Calculated properties

HSEsol run on CuZn15Sn16Sb32 (space group #81) finished: formation energy = -0.09 eV/atom
r²SCAN run on Hf2GaSi (space group #11) finished: formation energy = -0.76 eV/atom
r²SCAN run on HfTi2N2 (space group Immm) finished: formation energy = -1.68 eV/atom
LDA run on Ta3Al (space group #63) finished: formation energy = -0.14 eV/atom [experiment: Ta3Al (phase not stated): formation enthalpy = -37.2 kJ/mol (298 K, Knudsen effusion mass spectrometry)]